First-principles data

We ran r²SCAN on rhombohedral AsBa2Pd6Si (R-3m, rhombohedral) and found that its unscreened intraband plasma energy is 2.98 eV, its minimum Drude plasma frequency over polarization directions is 2.49 eV, its lowest-energy plasmon is 10.59 eV, its solar absorptance at zero transmittance is 51 %, its T_lum (film thickness 10 nm) is 29 % and its width of the hyperbolic frequency range is 0.00 eV.
When Mg2Ag6In (P42/mnm) is calculated with r²SCAN, the unscreened intraband plasma energy is 6.89 eV, the lowest-energy plasmon is 7.89 eV, the plasmonic FOM (−Re ε/Im ε) at 633 nm is 1.2, the solar absorptance at zero transmittance is 18 %, the T_lum (film thickness 10 nm) is 31 % and the width of the hyperbolic frequency range is 0.00 eV.
When monoclinic Ca3Ga2Ge2 (C2/m, monoclinic) is calculated with r²SCAN, the unscreened intraband plasma energy is 3.12 eV, the minimum Drude plasma frequency over polarization directions is 2.10 eV, the lowest-energy plasmon is 13.21 eV, the solar absorptance at zero transmittance is 54 %, the T_lum (film thickness 10 nm) is 32 % and the width of the hyperbolic frequency range is 0.30 eV.
We ran r²SCAN on SrLaIn6 (P4/mmm) and found that its unscreened intraband plasma energy is 5.73 eV, its minimum Drude plasma frequency over polarization directions is 5.68 eV, its lowest-energy plasmon is 11.58 eV, its plasmonic FOM (−Re ε/Im ε) at 633 nm is 1.2, its solar absorptance at zero transmittance is 24 % and its T_lum (film thickness 10 nm) is 24 %.
We ran r²SCAN on tetragonal Pd2SnY2 (P4/mbm, tetragonal) and found that its unscreened intraband plasma energy is 4.18 eV, its minimum Drude plasma frequency over polarization directions is 3.41 eV, its lowest-energy plasmon is 12.30 eV, its solar absorptance at zero transmittance is 43 %, its T_lum (film thickness 10 nm) is 28 % and its width of the hyperbolic frequency range is 0.00 eV.
We ran r²SCAN on Ca3Pt7Au2 (R-3m) and found that its unscreened intraband plasma energy is 3.31 eV, its minimum Drude plasma frequency over polarization directions is 2.78 eV, its plasmonic FOM (−Re ε/Im ε) at 633 nm is 0.38, its solar absorptance at zero transmittance is 37 %, its T_lum (film thickness 10 nm) is 25 % and its width of the hyperbolic frequency range is 0.00 eV.
We ran r²SCAN on orthorhombic InRh5Sc2 (Pbam, orthorhombic) and found that its unscreened intraband plasma energy is 3.10 eV, its minimum Drude plasma frequency over polarization directions is 2.89 eV, its lowest-energy plasmon is 10.57 eV, its solar absorptance at zero transmittance is 40 %, its T_lum (film thickness 10 nm) is 19 % and its width of the hyperbolic frequency range is 0.00 eV.
When monoclinic Ga2La2Ni4Sr (C2/m, monoclinic) is calculated with r²SCAN, the unscreened intraband plasma energy is 3.12 eV, the minimum Drude plasma frequency over polarization directions is 2.40 eV, the lowest-energy plasmon is 12.22 eV, the plasmonic FOM (−Re ε/Im ε) at 633 nm is 0.06, the solar absorptance at zero transmittance is 42 % and the T_lum (film thickness 10 nm) is 26 %.
We ran r²SCAN on tetragonal RuV3W2 (P4/mmm, tetragonal) and found that its unscreened intraband plasma energy is 6.02 eV, its minimum Drude plasma frequency over polarization directions is 5.73 eV, its lowest-energy plasmon is 12.08 eV, its solar absorptance at zero transmittance is 36 %, its T_lum (film thickness 10 nm) is 13 % and its width of the hyperbolic frequency range is 0.00 eV.
When rhombohedral Cr3Si2V3 (R32, rhombohedral) is calculated with r²SCAN, the unscreened intraband plasma energy is 2.98 eV, the lowest-energy plasmon is 21.42 eV, the solar absorptance at zero transmittance is 37 %, the T_lum (film thickness 10 nm) is 12 %, the width of the hyperbolic frequency range is 0.00 eV and the ⟨ε2^inter⟩ (800–2500 nm) is 54.
We ran r²SCAN on Ag2Au2Ga3 (C2/m) and found that its unscreened intraband plasma energy is 5.74 eV, its minimum Drude plasma frequency over polarization directions is 4.31 eV, its lowest-energy plasmon is 11.77 eV, its plasmonic FOM (−Re ε/Im ε) at 633 nm is 0.56, its solar absorptance at zero transmittance is 29 % and its T_lum (film thickness 10 nm) is 18 %.
When orthorhombic AgPd6Zn2 (Fmmm, orthorhombic) is calculated with r²SCAN, the unscreened intraband plasma energy is 6.05 eV, the minimum Drude plasma frequency over polarization directions is 5.93 eV, the plasmonic FOM (−Re ε/Im ε) at 633 nm is 0.42, the solar absorptance at zero transmittance is 35 %, the T_lum (film thickness 10 nm) is 28 % and the width of the hyperbolic frequency range is 0.00 eV.